| Compound | Symmetry | Method | Remark | Result |
|---|---|---|---|---|
| Fe2 Mn1 O24 P6 Ti3 | P1 | r²SCAN+U | - | nearest-neighbour P–O distance 1.48 Å; nearest-neighbour Ti–O distance 1.86 Å; nearest-neighbour Mn–O distance 2.03 Å; nearest-neighbour Fe–O distance 2.09 Å |
| C10H16AgF6N4P | C2/c | r²SCAN+rVV10 | - | electron effective mass along c 0.38 m_e; electron mass parallel to the b-axis 23 m_e |
| Al1 Cu2 Ga1 Te4 | I-42m | r²SCAN+rVV10 | - | V_zz(Te) -25.8 ×10²¹ V/m²; EFG asymmetry parameter η at the Te site 0.83 |
| Ir1 Rh1 Sc1 Y1 | F-43m | r²SCAN | - | formation energy -0.95 eV atom⁻¹ |
| As1 Ba1 K1 S3 | P2_1/c | HSE06 | - | computed band gap 2.99 eV |
| Co1 O6 Ta1 Ti1 | P4_2nm | r²SCAN+U shifted to the HSE06 gap | - | refractive index for 589 nm light polarised normal to the c axis 2.45; real part of the refractive index for E ∥ c at 589 nm 2.62 |
| WN | Cm | r²SCAN | - | imaginary part of the interband dielectric function at 3 eV 15; imaginary part of the interband dielectric function at 5 eV 14 |
| LaTiNbIr2 | I-4m2 | r²SCAN | - | wavelength of the dip in reflectivity 420 nm; reflectance at the dip 41 % |
| Y4Rh3Ga16 | P4/mmm | r²SCAN | - | imaginary part of the interband dielectric function at 3 eV 18; imaginary part of the interband dielectric function at 5 eV 9.2 |
| As8 Au3 O10 Y10 | I4 | r²SCAN | - | computed band gap 0.00 eV |
| Ba2Mg16Zn | R3m | r²SCAN | - | nearest-neighbour Mg–Zn distance 2.92 Å; closest Mg–Mg contact distance 3.01 Å; nearest-neighbour Ba–Zn distance 3.57 Å; nearest-neighbour Ba–Mg distance 3.75 Å |
| NaVO(AsO4) | P21/c | r²SCAN+U shifted to the HSE06 gap | - | long-wavelength refractive index 1.89; ion-clamped dielectric constant 3.59; n(589 nm) 1.94; Δn (long-wavelength limit) 0.219; double refraction for 589 nm light 0.243; V-number 29 |
| Cu12ZnGe3 | P4/mmm | r²SCAN | - | width of the hyperbolic frequency range 0.00 eV; average interband contribution to Im(ε) in the 800–2500 nm range 42 |
| FrZnCmTe3 | Cmcm | r²SCAN+rVV10 | - | effective mass of electrons 0.67 m_e |
| PrAu2Si2 | I4/mmm | r²SCAN | - | mean Pr Bader volume 20.1 Å3; mean Au Bader volume 21.9 Å3; mean Si Bader volume 16.1 Å3 |
| Mn1 Ni1 Pt1 Ta1 | Pmmm | r²SCAN | - | logarithmic derivative of the magnetic moment with respect to volume 1.52; bulk modulus (K) 211 GPa |
| Ni6ZnB3 | Cmc21 | r²SCAN | - | unscreened free-electron (Drude) plasma energy 2.64 eV; lowest bare plasma energy over all polarisations 1.96 eV; lowest plasmon energy 14.83 eV; plasmonic quality factor −ε_1/ε_2 at 633 nm 0.18; absorptance averaged over the solar spectrum in the opaque limit 42 %; visible light transmission (VLT) through a 10 nm film 30 % |
| LaScHfPt2 | I-4m2 | r²SCAN | metallic, and in good metals electrons carry most of the heat | Pugh's ductility index (B/G) 4.12; longitudinal speed of sound 3.70 km s⁻¹; speed of sound (transverse waves) 1.59 km s⁻¹; average sound velocity 1.79 km s⁻¹; Debye temperature 188 K; minimum lattice thermal conductivity 0.47 W m-1 K-1 |
| Sb1 Se1 Th1 | P4/nmm | r²SCAN+rVV10 | - | shear modulus G 40.9 GPa; elastic modulus 106 GPa; Poisson ratio (ν) 0.30; D_calc 9.02 g cm⁻³; bulk modulus (K) 87.1 GPa; universal elastic anisotropy index 0.59 |
| Co1 S5 Y6 | C2/m | r²SCAN | - | bulk modulus 81 GPa |
| Cr2 Mg1 Mn4 O12 | C2 | HSE06 | - | magnitude of the largest Mn magnetic moment within atomic spheres 2.69 Bohr magnetons; magnitude of the largest Cr magnetic moment within atomic spheres 2.40 Bohr magnetons |
| Co1 Zn7 | Fm-3m | r²SCAN | - | wavelength of the dip in reflectivity 440 nm; reflectance at the dip 62 % |
| V3CrIr4 | Cmmm | r²SCAN | - | real part ε_1 of the complex permittivity for 633 nm light 9.7; imaginary part of the dielectric function at 633 nm 36 |
| Ga2 Rh1 Sr1 | Cmcm | r²SCAN | - | elastic stiffness constant C44 29.3 GPa; elastic stiffness constant C55 51.8 GPa; elastic stiffness constant C66 20.2 GPa |
| Ca2 Mg1 Zn7 | P-4m2 | r²SCAN | - | formation energy -0.23 eV atom⁻¹ |
| Ca6 H1 I2 N3 | P-3m1 | r²SCAN shifted to the HSE06 gap | - | long-wavelength refractive index 2.22; ion-clamped dielectric constant 4.91; n(589 nm) 2.34; Δn (long-wavelength limit) 0.064; double refraction for 589 nm light 0.086; V-number 13 |
| Ca1 F3 H1 | Cmce | r²SCAN | - | effective mass of electrons 0.59 m_e |
| Y4RhIr | C2/c | r²SCAN | - | spontaneous magnetization 0.038 T; electron spin polarisation at ε_F 7 % |
| Ir2 Sr1 Zn3 | P6/mmm | r²SCAN | - | Ir 5d electron count per atom (filled states) 8.7; occupied Ir 5d band centre relative to E_F -2.19 eV; Zn 3d electron count per atom (filled states) 10; occupied Zn 3d band centre relative to E_F -7.21 eV |
| HoYNBr3 | C2/m | HSE06 | 4f levels left out | computed band gap 2.84 eV |
| La1 Na1 S4 Sr2 | P2/m | r²SCAN+rVV10 | - | m_e* along [101] 0.37 m_e; electron mass parallel to the b-axis 0.38 m_e; m_e* along [10−1] 3.3 m_e |
| Fe1 Mo1 Y1 | R-3m | r²SCAN | - | density of states at the Fermi energy 0.85 per eV per atom |